Computed values

compound	space group	case	functional	remark	IP [eV]
Cd5S4Se	R-3m, #166	(11-20) surface plane, 3.8 Å thin film	vdW-DF	-	5.35
Hf2S3Se	P21/m, #11	two-dimensional structure, thickness of 3 layers	r²SCAN+rVV10	-	6.33
NbO6Ta2	P42/mnm, #136	(101) surface plane, 8.6 Å thin film	DFT-PBEsol	-	4.90
BeAg2SnS4	I-4	(100) surface, 11.3 Å film	DFT-HSE06	-	6.05
BiFO3S	P21/m, #11	(010) surface plane, 14.2 Å thin film	DFT (LDA)	-	6.25
AcCFN2	P21/m, #11	(010) surface plane, 8.2 Å thin film	mBEEF	-	5.10
InScSe3Zn	Cmcm, #63	(110) surface plane, 11.2 Å thin film	DFT-HSE06	-	5.60
GaInSSe	Cm, #8	two-dimensional structure, thickness of 2 layers	HSE06@PBE	doubtful	5.82
Sc2GaAlN4	C2/m	(010) surface, 6.1 Å film	HISS	-	4.93
BaCaSn	Pnma, #62	(001) surface plane, 19.1 Å thin film	DFT-r2SCAN	-	2.41
AsLaPt	-	thin (110)-oriented layer, thickness ≈ 7 Å, indices referred to the ordered cell	DFT-PBEsol	-	3.61
zinc metasilicate (ZnSiO3)	Pnc2, #30	(010) surface plane, 14.4 Å thin film	vdW-DF3-opt2	-	6.96
HgTe3Zn2	I-4m2, #119	(100) surface plane, 6.6 Å thin film	MS1	-	5.09
Ge2Sn	Imma, #74	(110) surface plane, 6.0 Å layer with hydrogen surface passivation	vdW-DF3-opt2	-	5.23
Ge2SiSn	P-3m1, #164	(10-10) surface plane, 14.3 Å layer with hydrogen surface passivation	DFT-r2SCAN	-	4.40
Mo2RuTe4	P-1, #2	(001) surface plane, 14.1 Å thin film	DFT-r2SCAN	-	4.94
tetragonal potassium tetrahydridoborate	-	(001) surface plane, 6.5 Å thin film	HISS	-	8.10
As2F2OSr2Ti2	I4/mmm, #139	(100) surface plane, 4.0 Å thin film	DFT-HSE06	doubtful: this k-mesh is coarse for a metal	3.58
InSbSe3	P3m1, #156	two-dimensional structure, 1 monolayer	r²SCAN+D3(BJ)	doubtful	5.44
As4Ba3In2	C2/m, #12	(110) surface plane, 12.5 Å thin film	DFT-HSE06	-	3.96
BeSe2Zn	Pmn21, #31	(010) surface plane, 7.6 Å thin film	HSEsol	-	6.27
K2SnBr4	C2/m	(100) surface, 18.6 Å film	DFT-PBEsol	-	4.96
alpha-La2O6W	-	(100) surface plane, 11.0 Å thin film	BLYP	-	6.79
hafnium(IV) oxide (HfO2)	Pmn21, #31	(010) surface plane, 10.2 Å thin film	DFT-r2SCAN	-	8.18